Simulation summary

## (110) Ir₄Ni₅ surface (I4/mmm), 11.0 Å thick layer
r2SCAN results
density of states within about 0.2 eV of the Fermi energy: 1.563 states/eV per atom

## AuF₂ (Cmce)
HSE06+D3(BJ) results
density of states within about 0.2 eV of the Fermi energy: 0.349 states/eV per atom

## Mg5Ag4Cu (P4/mmm), (110) surface, 9.1 Å film
r2SCAN results
density of states within about 0.2 eV of the Fermi energy: 0.374 states/eV per atom

## TiPt2CuAl2 (P2/m), (110) surface, 11.3 Å film
r2SCAN results
density of states within about 0.2 eV of the Fermi energy: 0.429 states/eV per atom

## La₄SnSe₃ (I4/mmm)
PBEsol results
density of states within about 0.2 eV of the Fermi energy: 0.454 states/eV per atom
Voigt–Reuss–Hill shear modulus: 35.24 GPa
Hill-averaged Young's modulus: 90.06 GPa
C11: 167.0 GPa
C12: 16.45 GPa
C13: 16.78 GPa

## Zr₈Cu (I4/mmm)
r2SCAN+SOC results
density of states within about 0.2 eV of the Fermi energy: 1.233 states/eV per atom

## Zr2Ti4MoN7 (C2/m), (001) surface, 13.5 Å film
AM05 results
density of states within about 0.2 eV of the Fermi energy: 0.510 states/eV per atom

## SrScPt2Zn (I-4m2), (100) surface, 6.3 Å film
PBEsol results
density of states within about 0.2 eV of the Fermi energy: 0.496 states/eV per atom

## (010) HfNb₂P surface (Cmcm), 9.8 Å thick layer
r2SCAN results
density of states within about 0.2 eV of the Fermi energy: 0.783 states/eV per atom

## (101̄0) Pd₅Sn surface (R32), 6.9 Å thick layer
PBEsol results
remark: doubtful
density of states within about 0.2 eV of the Fermi energy: 1.102 states/eV per atom

## Ti₃Mo₅ (C2/m)
vdW-DF3-opt1 results
density of states within about 0.2 eV of the Fermi energy: 1.071 states/eV per atom

## B11 TiAu (P4/nmm), (100) surface, 6.6 Å film
HISS results
density of states within about 0.2 eV of the Fermi energy: 0.590 states/eV per atom

## Ta₃V₂C₅, (100)-cut slab, ~9 Å thick ({211} of the parent cubic lattice)
PBEsol results
density of states within about 0.2 eV of the Fermi energy: 0.382 states/eV per atom

## PtPd6Au2 (C2/m), (100) surface, 8.3 Å film
r2SCAN results
density of states within about 0.2 eV of the Fermi energy: 1.567 states/eV per atom

## (100) TaNb₂Si₂ surface (P4/mbm), 13.4 Å thick layer
optB88-vdW results
density of states within about 0.2 eV of the Fermi energy: 0.584 states/eV per atom

## HfTiN2 (C2/m), (100) surface, 13.9 Å film
r2SCAN results
density of states within about 0.2 eV of the Fermi energy: 0.428 states/eV per atom